Al(CH3CH(CH2)CH3)2(Cp)(a) → Al(CH3CH(CH2)CH3)(Cp)(a) + CH3CH(CH2)CH3(a) on aluminum-terminated NiAl(100) was studied in RPBE//rev-vdW-DF2 (remark: a bond is so stretched that an adsorbate may be little more than its pieces; an adsorbate's ring lies on the surface, and has nearly left its metal), where its activation energy (E_a) relative to the adsorbed reactant state equals 0.91 eV.
Within PBEsol on HSE06 geometries, In on the Hf site complexed with a H interstitial in monoclinic HfO2 (charge -1, spin 1/2, about C1 symmetry, nucleus: Hf with 7 O at 2.04 to 2.26 Å, 5.65 Å from the atom with the most spin) (remark: this charge is never the stable one) is found to have a local spin population from Voronoi analysis of 0.013 electrons.
Within r2SCAN molecular dynamics, one impact of a neutral 25 eV F atom on Si(100)-(2×1), with one Br on each dimer atom (incident along the normal, on a line that passes 0.93 Å from Br 2.1 Å above the top and 0.70 Å from Si at the top, slab at 0 K) (remark: not checked against measurements; a longer run might end differently; one trajectory, not a mean) is found to have a relaxed vertical depth of the F left in or on the host, below its highest atom, negative above of -0.6 angstrom, a broken-bond count in the slab among the atoms that remain, after relaxation of 1 and a number of bonds formed in the slab between the remaining atoms after relaxation of 0.00.
Within DFT-HSE06, C on N's site next to Ga on Al's site in wurtzite AlN in P63mc (charge +1, spin 1, about C1 symmetry) is found to have a N↑ − N↓ summed over all Al atoms of 0.18 electrons, a N↑ − N↓ summed over all C atoms of 1.22 electrons, a N↑ − N↓ summed over all Ga atoms of 0.02 electrons and a N↑ − N↓ summed over all N atoms of 0.57 electrons.
CCHCC(ads) → CCHC(ads) + C(ads) on HfSi(210) with Si termination, indexed with axes b < c < a was studied in harmonic transition-state theory on rev-vdW-DF2 (remark: this method missed its lab check on barriers; the surface itself rearranges), where its lg(k_rev/s⁻¹) at 300 °C, site-normalised, unit coverages equals 4.6.
Within PBEsol on rescaled r2SCAN geometries, a free-standing 4.71 nm thick (010) film of ZrSi2 in Cmcm (31 atomic layers, both faces Si-terminated and cut 2.14 Å above the next Zr layer) (remark: this method missed its lab check on elements' work functions) is found to have a work function of 5.30 eV.
Within ωB97M-V//ωB97X-D3(BJ), gaseous MgCp(CF3) (name: (cyclopentadienyl)(trifluoromethyl)magnesium) is found to have a magnesium 3s content of the orbital containing the added electron in the relaxed negative ion of 60 %, a carbon 2s content of the orbital containing the added electron in the relaxed negative ion of 7 %, a carbon 2p content of the orbital containing the added electron in the relaxed negative ion of 6 %, a proportion of the additional electron's orbital in the relaxed negative ion not described by the free atoms' occupied shells of 26 % and a r_rms of the extra electron's orbital in the relaxed anion of 2.5 angstrom.
near-surface N diffusion into the Al-terminated Al3Ti(110) slab (adsorbed nitrogen at 5.7 atoms per nm² (4 per cell), only the most loosely bound atom leaving the adlayer, from its most favorable surface site to its most favorable site at most 2.15 Å below the surface) was studied in rev-vdW-DF2 (remark: not checked against measurements), where its overall electronic energy barrier (w/o ZPVE) equals 0.44 eV, its ZPE correction to the activation energy equals -0.01 eV and its prefactor of the rate constant at 300 °C equals 6.5e+12 s⁻¹.
Within r2SCAN with HSE06 band edges, an Ag interstitial in GaAl7N8 in Cm (atomically ordered alloy, growth limit most favourable to defect formation, silver chemical potential of 0 eV measured from the element) (remark: a lower state may be missing; an unsure finite-size correction; not checked against measurements) is found to have a formation energy at the VBM for charge state +3 of 4.52 eV and a formation energy at the VBM for charge state +2 of 4.37 eV.
Within RPBE, MgF2 in P4_2/mnm (rutile-type structure, shear on (001) along [010], other stresses relaxed) (remark: not checked against measurements) is found to have an engineering shear strain at peak shear stress of 29.8 %.
Within r2SCAN on HSE06 geometries, a substitutional Sb impurity complexed with a lattice vacancy in diamond-cubic Ge (at the measured lattice, charge 0, spin 1/2, about Cs symmetry, nucleus: Ge with 3 Ge at 2.45 Å and 1 Sb at 2.66 Å, 6.06 Å from the atom with the most spin) is found to have a local spin population from Voronoi analysis of 0.034 electrons.
A surface Si atom (bonded to 2 Si and Ge, and to O of the adsorbate; 3.4 Å below the adsorbate-free surface's top heavy atom) beside reacted O2 (split into 2 × O (on Si)) on Cl:Si0.5Ge0.5(100)-(2×1) with both atoms of every dimer singly Cl-terminated (adsorbate coverage of 0.82 per nm²) was studied in PBEsol ΔSCF on r2SCAN+rVV10 geometries (remark: one random arrangement of the alloy; other products may be lower), where its Si 2p3/2 core ionization energy (relative to the vacuum level of the surface with no adsorbate, calibrated using one experimental peak) equals 105.98 eV and its Si 2p3/2 CLS relative to the substrate component equals 0.61 eV.